Calculated properties

r2SCAN+rVV10 run on NbBr2Cl2 (#71) finished: calculated band gap = 1.25 eV
HSE run on Ba5Cr5O14 (#164) finished: calculated band gap = 0.32 eV
HSE run on CdIn4As4Se (#160) finished: calculated band gap = 0.44 eV
HSE run on PbSnTe2 (#166) finished: calculated band gap = 0.66 eV